Simulation summary

At the rev-vdW-DF2 level, SbOBr (P4/nmm) shows a mean atomic volume of 20.0 A^3/atom.
According to MACE-MPA-0 (machine-learned potential), Sr₃NiN₃ (Cmcm) has a mean atomic volume of 17.9 A^3/atom.